DFT results

According to rev-vdW-DF2, AgHg2I5 (P1, No. 1) has a mean electron mass of 0.29 m_e.